Simulation summary

compound	system	method	remark	result
amorphous Si3N4 film surface with NH2 and NH site densities of 4.3 and 4.3 nm⁻², respectively	reaction N-H* + TiCl4 → N-TiCl3* + HCl at a full inhibitor layer of acetic acid (bound by AcOH + NH2* → C2H3O2* + NH3; 4.3 per nm²), less one molecule per cell,, 1.16 nm² cell, gas at 10 Pa	transition-state theory on ωB97M-V//r²SCAN+rVV10	not checked against measurements; its edge-sharing tetrahedra may be unusually reactive; one patch of a glass that a learned potential made; the slab has a lower form; with estimated vibrations	log10 of the net rate per site in s⁻¹, ignoring competing reactions (150 °C) -3.5; log10 of the net rate per site in s⁻¹, ignoring competing reactions (250 °C) -0.4; log10 of the net rate per site in s⁻¹, ignoring competing reactions (350 °C) 1.1
pristine Ru(0001)	reaction [I]* + HfCp(NMe2)3 → NMe2* + [I]Hf(C5H5)(NMe2)2 (HfCp(NMe2)3 = (cyclopentadienyl)tris(dimethylamido)hafnium) at a full inhibitor layer of iodoethane (bound by EtI → C2H4* + I* + ½ H2; 2.5 per nm²), 1.57 nm² cell, gas at 10 Pa	transition-state theory on r²SCAN+rVV10	not checked against measurements; from a constrained structure, not a true saddle; the final products' energy is unknown; with estimated vibrations	log10 of the net rate per site in s⁻¹, ignoring competing reactions (150 °C) -23.6; log10 of the net rate per site in s⁻¹, ignoring competing reactions (250 °C) -20.4; log10 of the net rate per site in s⁻¹, ignoring competing reactions (350 °C) -18.2
pristine W(110)	reaction CoCp2 → C10H9Co* + H* (by C-H scission; CoCp2 = bis(cyclopentadienyl)cobalt), 1.13 nm² cell, gas at 10 Pa	transition-state theory on r²SCAN+rVV10	this method missed its lab check on sticking probabilities; assumes that the H is carried off; the adsorbed molecule has a nearly broken bond	log10 of the net rate per site in s⁻¹, ignoring competing reactions (150 °C) -2.0; log10 of the net rate per site in s⁻¹, ignoring competing reactions (250 °C) 1.0; log10 of the net rate per site in s⁻¹, ignoring competing reactions (350 °C) 3.1; log10 of the net rate per site in s⁻¹, ignoring competing reactions (450 °C) 4.0
TiN(111) + 1 ML O (next-layer N sites) + 1/3 ML H (on O)	reaction O-H* + MoCl5 → O-MoCl4* + HCl at a full inhibitor layer of trimethoxy(propyl)silane (bound by Si(nPr)(OMe)3 + H* → SiC5H13O2* + CH4O; 1.8 per nm²), less one molecule per cell,, 1.62 nm² cell, gas at 10 Pa	transition-state theory on r²SCAN+rVV10	not checked against measurements; each molecule is taken to wait as the bound ion; the adsorbed precursor is ionized, so this holds only at about one per cell; with estimated vibrations	log10 of the net rate per site in s⁻¹, ignoring competing reactions (250 °C) 2.9; log10 of the net rate per site in s⁻¹, ignoring competing reactions (400 °C) 4.1; log10 of the net rate per site in s⁻¹, ignoring competing reactions (550 °C) 4.0
a-HfO2 with an OH site density of 6.7 sites/nm²	reaction [C4H9S]* + HfCp2Me2 → Me* + [C4H9S]Hf(C5H5)2Me (HfCp2Me2 = bis(cyclopentadienyl)dimethylhafnium) at a full inhibitor layer of butanethiol (bound by BuSH + OH* → C4H9S* + H2O; 3.3 per nm²), 1.19 nm² cell, gas at 10 Pa	transition-state theory on ωB97M-V//r²SCAN+rVV10	not checked against measurements; an unconfirmed saddle; one patch of a glass that a learned potential made; the separated products may be too high; with estimated vibrations	log10 of the net rate per site in s⁻¹, ignoring competing reactions (150 °C) -8.1; log10 of the net rate per site in s⁻¹, ignoring competing reactions (250 °C) -7.1; log10 of the net rate per site in s⁻¹, ignoring competing reactions (350 °C) -6.4
amorphous SiO2 with 4.1 OH per nm²	reaction Ru(tmm)(CO)3 → Ru(tmm)(CO)2* + CO (Ru(tmm)(CO)3 = tricarbonyl(trimethylenemethane)ruthenium) at a full inhibitor layer of trimethoxy(phenyl)silane (bound by SiPh(OMe)3 + H* → SiC8H11O2* + CH4O; 2.1 per nm²), 1.45 nm² cell, gas at 10 Pa	transition-state theory on HSE06-D3(BJ)//r²SCAN+rVV10	not checked against measurements; one patch of a glass that a learned potential made; the slab has a lower form; with estimated vibrations	log10 of the net rate per site in s⁻¹, ignoring competing reactions (150 °C) -26.2; log10 of the net rate per site in s⁻¹, ignoring competing reactions (250 °C) -21.5; log10 of the net rate per site in s⁻¹, ignoring competing reactions (350 °C) -18.3
a-TiO2 with an OH site density of 4.1 sites/nm²	reaction [C4H10O3P]H* + HfCl4 → [C4H10O3P]HfCl3* + HCl at a full inhibitor layer of butylphosphonic acid (bound by BuPO3H2 + OH* → PC4H10O3* + H2O; 3.4 per nm²), 1.46 nm² cell, gas at 10 Pa	transition-state theory on rev-vdW-DF2//r²SCAN+rVV10	not checked against measurements; an unconfirmed saddle; one patch of a glass that a learned potential made; with estimated vibrations	log10 of the net rate per site in s⁻¹, ignoring competing reactions (150 °C) 2.8; log10 of the net rate per site in s⁻¹, ignoring competing reactions (250 °C) 3.9; log10 of the net rate per site in s⁻¹, ignoring competing reactions (350 °C) 3.6
amorphous MoO3 with 4.1 × 10¹⁴ OH/cm² (model of Mo native oxide)	reaction H2 → H* + H*, 1.46 nm² cell, gas at 10 Pa	transition-state theory on HSE06-D3(BJ)//r²SCAN+rVV10	r2SCAN+rVV10 missed its lab check on barriers; one patch of a glass that a learned potential made; the product can fall back, so it assumes a further step that takes 1 s; with estimated vibrations	log10 of the net rate per site in s⁻¹, ignoring competing reactions (150 °C) -22.8; log10 of the net rate per site in s⁻¹, ignoring competing reactions (250 °C) -20.6; log10 of the net rate per site in s⁻¹, ignoring competing reactions (350 °C) -19.1; log10 of the net rate per site in s⁻¹, ignoring competing reactions (450 °C) -18.1
pristine Cu(111)	reaction Ru(chd)(CO)3 → RuC8H7O2* + H* + CO* (in which further bonds part too; Ru(chd)(CO)3 = tricarbonyl(1,3-cyclohexadiene)ruthenium), 0.88 nm² cell, gas at 10 Pa	transition-state theory on optB88-vdW//r²SCAN+rVV10	r2SCAN+rVV10 missed its lab check on sticking probabilities; a lower, reacted state exists; assumes that the H is carried off; other bonds change too; with estimated vibrations	log10 of the net rate per site in s⁻¹, ignoring competing reactions (150 °C) -7.6; log10 of the net rate per site in s⁻¹, ignoring competing reactions (250 °C) -6.2; log10 of the net rate per site in s⁻¹, ignoring competing reactions (350 °C) -5.2; log10 of the net rate per site in s⁻¹, ignoring competing reactions (450 °C) -4.4
amorphous Al2O3 with 7.2 OH per nm²	reaction [C2H3O2]* + AlMe3 → Me* + [C2H3O2]AlMe2* (AlMe3 = trimethylaluminium) at a full inhibitor layer of acetic acid (bound by AcOH + OH* → C2H3O2* + H2O; 5.4 per nm²), less one molecule per cell,, 1.11 nm² cell, gas at 10 Pa	transition-state theory on ωB97M-V//r²SCAN+rVV10	not checked against measurements; a chelated product may be lower; one patch of a glass that a learned potential made; other bonds change too; the product can fall back, so it assumes a further step that takes 1 s; the reference layer relaxed to a lower form; the slab has a lower form; with estimated vibrations	log10 of the net rate per site in s⁻¹, ignoring competing reactions (150 °C) -14.1; log10 of the net rate per site in s⁻¹, ignoring competing reactions (250 °C) -12.1; log10 of the net rate per site in s⁻¹, ignoring competing reactions (350 °C) -12.5
pristine Mo(110)	reaction MoO2Cl2 → MoO2Cl* + Cl* at a full inhibitor layer of ethanethiol (bound by EtSH → C2H5S* + ½ H2; 5.9 per nm²), 1.54 nm² cell, gas at 10 Pa	transition-state theory on r²SCAN+rVV10	not checked against measurements; from a constrained structure, not a true saddle; the adsorbed precursor is ionized, so this holds only at about one per cell; the product can fall back, so it assumes a further step that takes 1 s; the top may be a constrained point on the way into the layer; with estimated vibrations	log10 of the net rate per site in s⁻¹, ignoring competing reactions (250 °C) 0.7; log10 of the net rate per site in s⁻¹, ignoring competing reactions (400 °C) 0.1; log10 of the net rate per site in s⁻¹, ignoring competing reactions (550 °C) -2.2
pristine Pt(111)	reaction SiMe3(NMe2) → SiMe3* + NMe2* (SiMe3(NMe2) = (dimethylamino)trimethylsilane), 1.07 nm² cell, gas at 10 Pa	transition-state theory on r²SCAN+rVV10	this method missed its lab check on sticking probabilities; its electronic state is in doubt; the product can fall back, so it assumes a further step that takes 1 s; with estimated vibrations	log10 of the net rate per site in s⁻¹, ignoring competing reactions (150 °C) 0.6; log10 of the net rate per site in s⁻¹, ignoring competing reactions (250 °C) 1.9; log10 of the net rate per site in s⁻¹, ignoring competing reactions (350 °C) -0.6; log10 of the net rate per site in s⁻¹, ignoring competing reactions (450 °C) -2.7
native oxide of Co metal (wurtzite CoO(0001) model, 5.7 bridging OH groups per nm²)	reaction [C2H3O2]* + MoCl5 → Cl* + [C2H3O2]MoCl4* at a full inhibitor layer of acetic acid (bound by AcOH + OH* → C2H3O2* + H2O; 5.7 per nm²), 1.40 nm² cell, gas at 10 Pa	transition-state theory on HSE06-D3(BJ)//r²SCAN+rVV10	not checked against measurements; from a constrained structure, not a true saddle; its electronic state is in doubt; other bonds change too; the adsorbed precursor is ionized, so this holds only at about one per cell; the product can fall back, so it assumes a further step that takes 1 s; with estimated vibrations	log10 of the net rate per site in s⁻¹, ignoring competing reactions (250 °C) -12.4; log10 of the net rate per site in s⁻¹, ignoring competing reactions (400 °C) -12.6; log10 of the net rate per site in s⁻¹, ignoring competing reactions (550 °C) -12.7